Calculated properties

| formula | space group | theory | result |
|---|---|---|---|
| SrGaAs | Pnma | r²SCAN+rVV10 | mean force-constant self-term for Sr 75 N/m; mean force-constant self-term for Ga 86 N/m; mean force-constant self-term for As 98 N/m |
| Na₂Zn(PO₄)(OH) | P2₁/c, no. 14 | r2SCAN | mean force-constant self-term for Na 55 N/m; mean force-constant self-term for Zn 200 N/m; mean force-constant self-term for H 255 N/m; mean force-constant self-term for P 1008 N/m; mean force-constant self-term for O 337 N/m |
| Cr₂AlC | R3m, no. 160 | r2SCAN | mean force-constant self-term for Cr 258 N/m; mean force-constant self-term for Al 129 N/m; mean force-constant self-term for C 270 N/m |
| SrCaSn | Pnma | r2SCAN | mean force-constant self-term for Sr 44 N/m; mean force-constant self-term for Ca 63 N/m; mean force-constant self-term for Sn 65 N/m |
| Ba₃MgIr₂O₉ | P3̄m1, no. 164 | r2SCAN | mean force-constant self-term for Ba 111 N/m; mean force-constant self-term for Mg 116 N/m; mean force-constant self-term for Ir 611 N/m; mean force-constant self-term for O 168 N/m |
| calcium ferrite-type MgAl2O4 | Pnma | r2SCAN | mean force-constant self-term for Mg 132 N/m; mean force-constant self-term for Al 352 N/m; mean force-constant self-term for O 274 N/m |
| PbErCuSe₃ | Pnma, no. 62 | r2SCAN | mean force-constant self-term for Pb 33 N/m; mean force-constant self-term for Er 111 N/m; mean force-constant self-term for Cu 56 N/m; mean force-constant self-term for Se 93 N/m |
| BaAg₅ | P6/mmm, no. 191 | r2SCAN | mean force-constant self-term for Ba 51 N/m; mean force-constant self-term for Ag 65 N/m |
| Fe₅Co₃ | Im3̄m, no. 229 | r2SCAN | mean force-constant self-term for Fe 199 N/m; mean force-constant self-term for Co 196 N/m |
| Eu₂HoTaO₆ | P2₁/c, no. 14 | r2SCAN | mean force-constant self-term for Eu 112 N/m; mean force-constant self-term for Ho 253 N/m; mean force-constant self-term for Ta 437 N/m; mean force-constant self-term for O 170 N/m |
| LiGaCl₃ | Pnma, no. 62 | r2SCAN | mean force-constant self-term for Li 17 N/m; mean force-constant self-term for Ga 194 N/m; mean force-constant self-term for Cl 73 N/m |
| LiLa2MoO6 | P21/c | r²SCAN+U | mean force-constant self-term for Li 45 N/m; mean force-constant self-term for La 176 N/m; mean force-constant self-term for Mo 502 N/m; mean force-constant self-term for O 164 N/m |
| scheelite-type CaMoO4 | I41/a | r2SCAN | mean force-constant self-term for Ca 105 N/m; mean force-constant self-term for Mo 911 N/m; mean force-constant self-term for O 252 N/m |
| Bi₄In₂S₉ | P3̄c1, no. 165 | r²SCAN+rVV10 | mean force-constant self-term for Bi 95 N/m; mean force-constant self-term for In 101 N/m; mean force-constant self-term for S 86 N/m |
| Hg₂SnSiP₄ | I4̄, no. 82 | r2SCAN | mean force-constant self-term for Hg 73 N/m; mean force-constant self-term for Sn 181 N/m; mean force-constant self-term for Si 222 N/m; mean force-constant self-term for P 171 N/m |
| Al₂TiBr₈ | C2/c, no. 15 | r²SCAN+U+rVV10 | mean force-constant self-term for Al 208 N/m; mean force-constant self-term for Ti 104 N/m; mean force-constant self-term for Br 85 N/m |
| CaMgTe₂ | R3̄m, no. 166 | r²SCAN+rVV10 | mean force-constant self-term for Ca 66 N/m; mean force-constant self-term for Mg 43 N/m; mean force-constant self-term for Te 74 N/m |
| CuV₃O₈ | P1̄, no. 2 | r2SCAN | mean force-constant self-term for Cu 191 N/m; mean force-constant self-term for V 579 N/m; mean force-constant self-term for O 233 N/m |
| antiperovskite Dy₃InN | - | r2SCAN | mean force-constant self-term for Dy 126 N/m; mean force-constant self-term for In 78 N/m; mean force-constant self-term for N 138 N/m |
| PdCrO2 | R-3m | r²SCAN+U | mean force-constant self-term for Pd 204 N/m; mean force-constant self-term for Cr 381 N/m; mean force-constant self-term for O 278 N/m |
| BP | R3̄m, no. 166 | r2SCAN | mean force-constant self-term for B 308 N/m; mean force-constant self-term for P 356 N/m |
| Cd₄Se₃S | Pmn2₁, no. 31 | r²SCAN+rVV10 | mean force-constant self-term for Cd 91 N/m; mean force-constant self-term for Se 119 N/m; mean force-constant self-term for S 124 N/m |
| ilmenite-type MnGeO₃ | R3̄, no. 148 | r²SCAN+U | mean force-constant self-term for Mn 143 N/m; mean force-constant self-term for Ge 424 N/m; mean force-constant self-term for O 237 N/m |
| alpha-NaN₃ | - | r2SCAN | mean force-constant self-term for Na 48 N/m; mean force-constant self-term for N 701 N/m |
| Mo2N | P63/mmc | r2SCAN | mean force-constant self-term for Mo 266 N/m; mean force-constant self-term for N 210 N/m |
| Gd₂CF₂ | P3̄m1, no. 164 | r2SCAN | mean force-constant self-term for Gd 172 N/m; mean force-constant self-term for C 128 N/m; mean force-constant self-term for F 87 N/m |
| Hg₂CdTeSe₂ | Cmc2₁, no. 36 | r²SCAN+rVV10 | mean force-constant self-term for Hg 64 N/m; mean force-constant self-term for Cd 81 N/m; mean force-constant self-term for Te 105 N/m; mean force-constant self-term for Se 108 N/m |
| La₃FeGaS₇ | P6₃, no. 173 | r2SCAN | mean force-constant self-term for La 110 N/m; mean force-constant self-term for Fe 64 N/m; mean force-constant self-term for Ga 191 N/m; mean force-constant self-term for S 108 N/m |
| CaLa₂RhO₆ | P2₁/c, no. 14 | r2SCAN | mean force-constant self-term for Ca 187 N/m; mean force-constant self-term for La 152 N/m; mean force-constant self-term for Rh 524 N/m; mean force-constant self-term for O 153 N/m |
| Sr₂(SO₃)(SO₄) | Cm, no. 8 | r2SCAN | mean force-constant self-term for Sr 111 N/m; mean force-constant self-term for S 999 N/m; mean force-constant self-term for O 323 N/m |
| Li(O₂)₄ | R3̄m, no. 166 | r²SCAN+rVV10 | mean force-constant self-term for Li 42 N/m; mean force-constant self-term for O 341 N/m |
| CaNiGe₂O₆ | C2/c, no. 15 | r²SCAN+U | mean force-constant self-term for Ca 123 N/m; mean force-constant self-term for Ni 188 N/m; mean force-constant self-term for Ge 580 N/m; mean force-constant self-term for O 259 N/m |